crystal	symmetry	method	result
Cu3AgAl2	C2/c, No. 15	r2SCAN	number of 3d electrons per copper atom in filled states 9.7; centre of gravity of the occupied Cu 3d states with respect to the Fermi energy -3.53 eV; number of 4d electrons per silver atom in filled states 9.7; centre of gravity of the occupied Ag 4d states with respect to the Fermi energy -6.36 eV; number of 3p electrons per aluminum atom in filled states 2.7; centre of gravity of the occupied Al 3p states with respect to the Fermi energy -4.20 eV
AgTiVO5	C2/c, No. 15	r2SCAN	number of 2p electrons per oxygen atom in filled states 4.8; oxygen 2p band centre (filled states only, valence band top at zero) -3.38 eV
TiTa3C2As2	P3m1, No. 156	r2SCAN	number of 3d electrons per titanium atom in filled states 2.9; centre of gravity of the occupied Ti 3d states with respect to the Fermi energy -2.97 eV; number of 5d electrons per tantalum atom in filled states 3.9; centre of gravity of the occupied Ta 5d states with respect to the Fermi energy -4.12 eV; number of 2p electrons per carbon atom in filled states 3.3; centre of gravity of the occupied C 2p states with respect to the Fermi energy -4.88 eV
lawsonite (CaAl2Si2O7(OH)2·H2O)	Cmcm, No. 63	r2SCAN	number of 2p electrons per oxygen atom in filled states 5.2; oxygen 2p band centre (filled states only, valence band top at zero) -2.73 eV
La3Ag3Al8	Immm, No. 71	r2SCAN	number of 3p electrons per aluminum atom in filled states 2.2; centre of gravity of the occupied Al 3p states with respect to the Fermi energy -2.90 eV
BaSb2	Pc, No. 7	r2SCAN+rVV10	number of 5p electrons per barium atom in filled states 6.0; barium 5p band centre (filled states only, valence band top at zero) -13.79 eV; number of 5s electrons per antimony atom in filled states 1.8; antimony 5s band centre (filled states only, valence band top at zero) -8.95 eV; number of 5p electrons per antimony atom in filled states 3.8; antimony 5p band centre (filled states only, valence band top at zero) -2.25 eV
YInF6	Fm-3m, No. 225	r2SCAN	number of 4d electrons per yttrium atom in filled states 0.9; yttrium 4d band centre (filled states only, valence band top at zero) -1.46 eV; number of 5s electrons per indium atom in filled states 0.4; indium 5s band centre (filled states only, valence band top at zero) -3.81 eV; number of 5p electrons per indium atom in filled states 0.5; indium 5p band centre (filled states only, valence band top at zero) -2.13 eV
Y2CoRhZn	Imm2	r2SCAN	number of 3d electrons per zinc atom in filled states 9.9; centre of gravity of the occupied Zn 3d states with respect to the Fermi energy -7.19 eV
LaAgInGa2	I-4m2, No. 119	r2SCAN	number of 5d electrons per lanthanum atom in filled states 2.1; centre of gravity of the occupied La 5d states with respect to the Fermi energy -2.18 eV; number of 4f electrons per lanthanum atom in filled states 0.1; centre of gravity of the occupied La 4f states with respect to the Fermi energy -1.56 eV; number of 4d electrons per silver atom in filled states 9.7; centre of gravity of the occupied Ag 4d states with respect to the Fermi energy -5.19 eV
PdAu3In	Cmcm	r2SCAN	number of 5p electrons per indium atom in filled states 2.2; centre of gravity of the occupied In 5p states with respect to the Fermi energy -4.16 eV
K2Ba3Cu2Sb2S10	C2/m, No. 12	r2SCAN+rVV10	number of 5s electrons per antimony atom in filled states 1.7; antimony 5s band centre (filled states only, valence band top at zero) -9.18 eV; number of 5p electrons per antimony atom in filled states 2.7; number of 3p electrons per sulfur atom in filled states 4.9; sulfur 3p band centre (filled states only, valence band top at zero) -2.91 eV
NaIn5Br6	C2/m, No. 12	r2SCAN+rVV10	number of 5s electrons per indium atom in filled states 1.8; indium 5s band centre (filled states only, valence band top at zero) -3.25 eV; number of 5p electrons per indium atom in filled states 1.0; number of 4p electrons per bromine atom in filled states 5.4; bromine 4p band centre (filled states only, valence band top at zero) -3.09 eV
Ag12Ga6Al	R-3	r2SCAN	number of 3p electrons per aluminum atom in filled states 2.6; centre of gravity of the occupied Al 3p states with respect to the Fermi energy -3.43 eV
K3Ti2TaO8	P-3m1, No. 164	r2SCAN	number of 2p electrons per oxygen atom in filled states 5.0; oxygen 2p band centre (filled states only, valence band top at zero) -1.90 eV
La3RhGa3Sn2	P-62m, No. 189	r2SCAN	number of 4s electrons per gallium atom in filled states 1.2; centre of gravity of the occupied Ga 4s states with respect to the Fermi energy -6.26 eV; number of 4p electrons per gallium atom in filled states 2.0; centre of gravity of the occupied Ga 4p states with respect to the Fermi energy -2.88 eV; number of 5s electrons per tin atom in filled states 1.3; centre of gravity of the occupied Sn 5s states with respect to the Fermi energy -7.30 eV
SrRhZnGe2	I-4m2, No. 119	r2SCAN	number of 4d electrons per rhodium atom in filled states 8.5; centre of gravity of the occupied Rh 4d states with respect to the Fermi energy -2.39 eV; number of 3d electrons per zinc atom in filled states 9.9; centre of gravity of the occupied Zn 3d states with respect to the Fermi energy -7.66 eV; number of 4s electrons per germanium atom in filled states 1.6; centre of gravity of the occupied Ge 4s states with respect to the Fermi energy -8.91 eV
CaLaNi2P2	P-3m1, No. 164	r2SCAN	number of 5d electrons per lanthanum atom in filled states 2.2; number of 4f electrons per lanthanum atom in filled states 0.2; centre of gravity of the occupied La 4f states with respect to the Fermi energy -1.84 eV; number of 3d electrons per nickel atom in filled states 8.9; centre of gravity of the occupied Ni 3d states with respect to the Fermi energy -1.77 eV; number of 3p electrons per phosphorus atom in filled states 4.2
PuBr3·6H2O	P2/c	r2SCAN+rVV10	number of 6d electrons per plutonium atom in filled states 1.2; plutonium 6d band centre (filled states only, valence band top at zero) -5.34 eV; number of 5f electrons per plutonium atom in filled states 5.2; plutonium 5f band centre (filled states only, valence band top at zero) -0.61 eV; number of 2p electrons per oxygen atom in filled states 4.9; oxygen 2p band centre (filled states only, valence band top at zero) -6.51 eV
MgCdZn2Te4	I-42m	r2SCAN+rVV10	number of 4d electrons per cadmium atom in filled states 10; cadmium 4d band centre (filled states only, valence band top at zero) -8.22 eV; number of 3d electrons per zinc atom in filled states 10; zinc 3d band centre (filled states only, valence band top at zero) -6.68 eV; number of 5s electrons per tellurium atom in filled states 1.9; tellurium 5s band centre (filled states only, valence band top at zero) -10.80 eV
Ba2PdZn3	Fmmm	r2SCAN	number of 5p electrons per barium atom in filled states 6.0; centre of gravity of the occupied Ba 5p states with respect to the Fermi energy -13.92 eV; number of 4d electrons per palladium atom in filled states 9.7; centre of gravity of the occupied Pd 4d states with respect to the Fermi energy -2.75 eV; number of 3d electrons per zinc atom in filled states 10; centre of gravity of the occupied Zn 3d states with respect to the Fermi energy -7.42 eV
Sr3TeO4Br2	Amm2, No. 38	r2SCAN	number of 2p electrons per oxygen atom in filled states 5.2; oxygen 2p band centre (filled states only, valence band top at zero) -1.86 eV
Nb2MnAl3	P6_3/mmc, No. 194	r2SCAN	number of 4d electrons per niobium atom in filled states 4.3; centre of gravity of the occupied Nb 4d states with respect to the Fermi energy -1.93 eV; number of 3d electrons per manganese atom in filled states 5.7; centre of gravity of the occupied Mn 3d states with respect to the Fermi energy -2.64 eV; number of 3p electrons per aluminum atom in filled states 2.4; centre of gravity of the occupied Al 3p states with respect to the Fermi energy -3.63 eV
Ba2Pt4In3Ge	P-4m2, No. 115	r2SCAN	number of 5p electrons per barium atom in filled states 5.9; centre of gravity of the occupied Ba 5p states with respect to the Fermi energy -13.44 eV; number of 5d electrons per platinum atom in filled states 9.2; centre of gravity of the occupied Pt 5d states with respect to the Fermi energy -3.01 eV; number of 5s electrons per indium atom in filled states 1.4; centre of gravity of the occupied In 5s states with respect to the Fermi energy -5.71 eV
Rb8Ga5H15	Fd-3, No. 203	r2SCAN	number of 4p electrons per rubidium atom in filled states 6.0; rubidium 4p band centre (filled states only, valence band top at zero) -11.01 eV; number of 4s electrons per gallium atom in filled states 1.0; gallium 4s band centre (filled states only, valence band top at zero) -6.46 eV; number of 4p electrons per gallium atom in filled states 2.3; gallium 4p band centre (filled states only, valence band top at zero) -1.97 eV
IrVTe4	Cm	r2SCAN+rVV10	number of 5d electrons per iridium atom in filled states 8.1; centre of gravity of the occupied Ir 5d states with respect to the Fermi energy -3.14 eV; number of 3d electrons per vanadium atom in filled states 3.9; centre of gravity of the occupied V 3d states with respect to the Fermi energy -1.56 eV; number of 5s electrons per tellurium atom in filled states 1.9; centre of gravity of the occupied Te 5s states with respect to the Fermi energy -11.45 eV
TiS2I2	C2/m, No. 12	r2SCAN+rVV10	number of 3d electrons per titanium atom in filled states 2.7; number of 3p electrons per sulfur atom in filled states 4.2; number of 5p electrons per iodine atom in filled states 5.3; iodine 5p band centre (filled states only, valence band top at zero) -1.89 eV
CsTcH2F8	P-1, No. 2	r2SCAN	number of 5p electrons per cesium atom in filled states 6.0; cesium 5p band centre (filled states only, valence band top at zero) -5.46 eV; number of 4d electrons per technetium atom in filled states 4.2; technetium 4d band centre (filled states only, valence band top at zero) -4.54 eV; number of 1s electrons per hydrogen atom in filled states 0.3; hydrogen 1s band centre (filled states only, valence band top at zero) -7.10 eV
C12H8MnN10	P-1, No. 2	r2SCAN+rVV10	number of 3d electrons per manganese atom in filled states 5.2; manganese 3d band centre (filled states only, valence band top at zero) -2.03 eV; number of 2p electrons per carbon atom in filled states 2.3; carbon 2p band centre (filled states only, valence band top at zero) -5.99 eV; number of 2p electrons per nitrogen atom in filled states 3.3; nitrogen 2p band centre (filled states only, valence band top at zero) -4.76 eV
Zr2Mn3Ge	P6_3/mmc, No. 194	r2SCAN	number of 4p electrons per germanium atom in filled states 3.4; centre of gravity of the occupied Ge 4p states with respect to the Fermi energy -3.47 eV
V4RuRh3	Pmc2_1, No. 26	r2SCAN	number of 3d electrons per vanadium atom in filled states 3.8; centre of gravity of the occupied V 3d states with respect to the Fermi energy -2.38 eV; number of 4d electrons per ruthenium atom in filled states 7.3; centre of gravity of the occupied Ru 4d states with respect to the Fermi energy -3.05 eV; number of 4d electrons per rhodium atom in filled states 8.2; centre of gravity of the occupied Rh 4d states with respect to the Fermi energy -3.51 eV
Rh6Zn5Ga	Cmmm, No. 65	r2SCAN	number of 4d electrons per rhodium atom in filled states 8.7; centre of gravity of the occupied Rh 4d states with respect to the Fermi energy -2.03 eV; number of 3d electrons per zinc atom in filled states 10; centre of gravity of the occupied Zn 3d states with respect to the Fermi energy -6.76 eV; number of 4s electrons per gallium atom in filled states 1.2; centre of gravity of the occupied Ga 4s states with respect to the Fermi energy -7.15 eV
Sc6GaP2	Immm	r2SCAN	number of 3p electrons per phosphorus atom in filled states 4.0; centre of gravity of the occupied P 3p states with respect to the Fermi energy -3.92 eV